DFT results

GaAlNAs (P3m1)
functional: r²SCAN+rVV10
density of states within about 0.4 eV of the Fermi level: 0.120 states/eV per atom

FeB-type hafnium monosilicide(100) surface, slab thickness = 3.4 Å
functional: r²SCAN
work function: 3.1 eV

RuAuGe$_2$(100) surface (Pmn2$_1$), slab thickness = 7.3 Å
functional: LDA
remark: doubtful: it includes the strain energy of another functional's geometry
surface energy: 1.5 J/m2

SrAs$_2$O$_6$(11$\bar{2}$0) surface (P$\bar{3}$1m), slab thickness = 9.8 Å
functional: PBE
electron affinity: 4.8 eV